Computed values

Calculations on RuSbAs (space group P2₁/c) with PET-OMAD-S (machine-learned potential) yield a modulus of rigidity (Hill average) of 50.01 GPa, a Young's modulus (Voigt–Reuss–Hill average) of 131.3 GPa, a Poisson's ratio (Hill) of 0.312, a longitudinal acoustic velocity (polycrystalline average) of 4.646 km/s, a polycrystalline transverse sound velocity of 2.426 km/s and a ΘD (elastic) of 300.8 K.
Calculations on GaTa₄Si (space group I422) with MACE-MPA-0 (machine-learned potential) yield a modulus of rigidity (Hill average) of 87.49 GPa, a Young's modulus (Voigt–Reuss–Hill average) of 231.6 GPa, an elastic stiffness c11 of 330.6 GPa, an elastic stiffness c12 of 187.2 GPa, an elastic stiffness c13 of 163.5 GPa and an elastic stiffness c33 of 290.6 GPa.
With PET-OMAD-S (machine-learned potential), we obtain for TiAuAl (space group F-43m) a modulus of rigidity (Hill average) of 64.84 GPa, a Young's modulus (Voigt–Reuss–Hill average) of 167.4 GPa, an elastic stiffness c11 of 198.4 GPa, an elastic stiffness c12 of 101.2 GPa, an elastic stiffness c44 of 78.64 GPa and a Poisson's ratio (Hill) of 0.291.
Calculations on SnPt₂Y₂ (space group Immm) with MACE-MPA-0 (machine-learned potential) yield a modulus of rigidity (Hill average) of 31.22 GPa, a Young's modulus (Voigt–Reuss–Hill average) of 85.10 GPa, a Poisson's ratio (Hill) of 0.363, a longitudinal acoustic velocity (polycrystalline average) of 3.767 km/s, a polycrystalline transverse sound velocity of 1.747 km/s and a ΘD (elastic) of 208.1 K.